Computed values

When B1 ScP is calculated with DFT-PBEsol, the bulk modulus is 104 GPa. We ran DFT (r2SCAN) on orthorhombic GeAs2S2Te2 [Imm2, no. 44] (under 3 GPa) and found that its lattice constant a is 5.346 Å, its lattice constant b is 5.608 Å, its lattice constant c is 11.04 Å, its density is 5.435 g/cm³, its mean distance to the nearest neighbour is 2.424 Å and its shortest distance from Ge to its first shell of neighbours is 2.226 Å.